Calculations on Cu₃AgI₄ (space group No. 215) with r2SCAN meta-GGA (remark: doubtful: it includes the strain energy of another functional's geometry) yield a ΔH_f of -0.32 eV atom⁻¹. Calculations on Ba4HfO6 (space group R-3c) with DFT (PBEsol) yield a ΔH_f of -2.95 eV atom⁻¹. Calculations on Pt₂Al₃Ga (space group No. 224) with r2SCAN meta-GGA yield a ΔH_f of -0.89 eV atom⁻¹. Calculations on 3R-MoSe2 (space group R3m) with PET-OMat-S+D3(BJ) (machine-learned potential) yield a ΔH_f of -0.68 eV atom⁻¹. Measurements on MoSe2 (P63/mmc) find a formation enthalpy of -234.4 kJ/mol (298 K, fluorine combustion calorimetry). With MACE-MPA-0 (machine-learned potential), we obtain for Pb₃ZrSn₂O₉ (space group No. 8) a ΔH_f of -1.89 eV atom⁻¹. Calculations on GeSi₄ (space group No. 12) with PET-OMat-S (machine-learned potential) yield a ΔH_f of 0.01 eV atom⁻¹. With PET-MAD-S 1.6 (machine-learned potential), we obtain for InSbTe₃ (space group No. 160) (remark: doubtful: it includes the strain energy of another functional's geometry) a ΔH_f of -0.27 eV atom⁻¹. Calculations on Cd₃CoSe₂S₂ (space group No. 38) with RPBE (remark: doubtful: it includes the strain energy of another functional's geometry) yield a ΔH_f of -0.44 eV atom⁻¹. Calculations on Sn₂Ge₃Si₃ (space group No. 160) with PET-OMat-S (machine-learned potential) yield a ΔH_f of 0.11 eV atom⁻¹. Calculations on Hf₂VRe₃ (space group No. 194) with DFT-LDA (remark: doubtful: it includes the strain energy of another functional's geometry) yield a ΔH_f of -0.35 eV atom⁻¹. With DFT (PBE), we obtain for Ga₂NP (space group No. 31) (remark: doubtful: it includes the strain energy of another functional's geometry) a ΔH_f of -0.27 eV atom⁻¹. Calculations on TaAsO5 (space group C2/c) with TPSS (remark: doubtful: it includes the strain energy of another functional's geometry) yield a ΔH_f of -1.99 eV atom⁻¹. With PET-MAD-S 1.6 (machine-learned potential), we obtain for CdAl (space group No. 166) a ΔH_f of 0.14 eV atom⁻¹. With DFT (PBE), we obtain for L10 NiCu a ΔH_f of 0.07 eV atom⁻¹. Calculations on a sheet of Bi2Te2Se (space group R-3m) (1 layer) with DFT-LDA (remark: doubtful: it includes the strain energy of another functional's geometry) yield a ΔH_f of -0.21 eV atom⁻¹. With PET-OMat-S (machine-learned potential), we obtain for FeCoNi (space group Imm2) a ΔH_f of 0.00 eV atom⁻¹. With r2SCAN meta-GGA, we obtain for HfZrNb₂O₈ (space group No. 6) (remark: doubtful: it includes the strain energy of another functional's geometry) a ΔH_f of -3.14 eV atom⁻¹. With PET-OMAD-S+D3(BJ) (machine-learned potential), we obtain for Cd₃ZnTe₂Se₂ (space group No. 38) a ΔH_f of -0.37 eV atom⁻¹. With r2SCAN meta-GGA, we obtain for an atomically thin sheet of Hf₂ZrSeS₅ (remark: doubtful: it includes the strain energy of another functional's geometry) a ΔH_f of -1.76 eV atom⁻¹. Calculations on Si6GeC5 (space group Pm) with r2SCAN meta-GGA (remark: doubtful: it includes the strain energy of another functional's geometry) yield a ΔH_f of 0.31 eV atom⁻¹. Calculations on GdYN₂ (space group No. 123) with DFT (PBEsol) yield a ΔH_f of -1.82 eV atom⁻¹. Calculations on Hf₂TiVO₈ (space group No. 2) with DFT (PBEsol) (remark: doubtful) yield a ΔH_f of -3.08 eV atom⁻¹. Calculations on KRbTa2O6 (space group C2/m) with DFT (PBEsol) yield a ΔH_f of -2.70 eV atom⁻¹. With SCAN, we obtain for NbC (space group No. 216) (remark: doubtful: it includes the strain energy of another functional's geometry) a ΔH_f of -0.13 eV atom⁻¹. As measured, NbC (Fm-3m) has a formation enthalpy of -140.7 kJ/mol (298 K).